DFT-HSE06 gives Mg2Cd2SeS3 (P1) (remark: doubtful: it includes the strain energy of another functional's geometry) an energy of mixing from MgCdSe2 and MgCdS2 in the Pc structure of 11.62 meV/atom.
PBEsol+D3(BJ) gives MgCdSeS (Pc) (remark: doubtful: it includes the strain energy of another functional's geometry) an energy of mixing from MgCdSe2 and MgCdS2 in the Pc structure of 25.30 meV/atom.